{"formula": "PtBi4", "sg": "I41/a", "xc": "r2SCAN+rVV10", "enthalpy of formation [eV per atom]": -0.05}
{"formula": "BaCaPb", "sg": "Pnma", "xc": "r2SCAN", "enthalpy of formation [eV per atom]": -0.78}
{"formula": "SrAc2S4", "sg": "I-42d", "xc": "r2SCAN+rVV10", "enthalpy of formation [eV per atom]": -2.56}
{"formula": "Ca2AgSn3", "sg": "Cm", "xc": "r2SCAN", "enthalpy of formation [eV per atom]": -0.48}
{"formula": "RbCmW2O8", "sg": "C2/c", "xc": "r2SCAN", "enthalpy of formation [eV per atom]": -2.71}
{"formula": "SmPtSi", "sg": "I41md", "xc": "r2SCAN", "enthalpy of formation [eV per atom]": -1.27}
{"formula": "Ru2InP", "sg": "Pmmn", "xc": "r2SCAN", "enthalpy of formation [eV per atom]": -0.45}
{"formula": "La3Rh2Al9", "sg": "Immm", "xc": "r2SCAN", "enthalpy of formation [eV per atom]": -0.66}
{"formula": "Cu2Si", "sg": "I41/amd", "xc": "r2SCAN", "enthalpy of formation [eV per atom]": 0.04}
{"formula": "NbFe5Al4", "sg": "P4/mmm", "xc": "r2SCAN", "enthalpy of formation [eV per atom]": -0.16}
{"formula": "Hf2PdCu", "sg": "P4/mmm", "xc": "r2SCAN", "enthalpy of formation [eV per atom]": -0.35}
{"formula": "Ba2Cu5Al5", "sg": "Amm2", "xc": "r2SCAN", "enthalpy of formation [eV per atom]": -0.28}
{"formula": "Cs2CaI3Br", "sg": "Immm", "xc": "r2SCAN+rVV10", "enthalpy of formation [eV per atom]": -1.93}
{"formula": "Ra2LuBiO6", "sg": "Fm-3m", "xc": "r2SCAN", "enthalpy of formation [eV per atom]": -2.62}
{"formula": "Y3Au7Ge4", "sg": "C2/m", "xc": "r2SCAN", "enthalpy of formation [eV per atom]": -0.60}
{"formula": "Tl3Zn2Cl2F5", "sg": "I4/mmm", "xc": "r2SCAN+rVV10", "enthalpy of formation [eV per atom]": -2.01}
{"formula": "Ga4Cr2O9", "sg": "P-3c1", "xc": "r2SCAN+U", "enthalpy of formation [eV per atom]": -2.22}
{"formula": "Ni6Pd2Pt", "sg": "P42/mnm", "xc": "r2SCAN", "enthalpy of formation [eV per atom]": 0.00}
{"formula": "W3Cr", "sg": "Fm-3m", "xc": "r2SCAN", "enthalpy of formation [eV per atom]": 0.12}
{"formula": "Mg2RhAl4Ge2", "sg": "I4/mmm", "xc": "r2SCAN", "enthalpy of formation [eV per atom]": -0.41}
{"formula": "CaRhPdGa2", "sg": "I-4m2", "xc": "r2SCAN", "enthalpy of formation [eV per atom]": -0.77}
{"formula": "Rh6B3As", "sg": "P21/m", "xc": "r2SCAN", "enthalpy of formation [eV per atom]": -0.36}
{"formula": "TlBiNiCl6", "sg": "P312", "xc": "r2SCAN+U+rVV10", "enthalpy of formation [eV per atom]": -1.08}
{"formula": "Pd5PtAl2", "sg": "Pbam", "xc": "r2SCAN", "enthalpy of formation [eV per atom]": -0.62}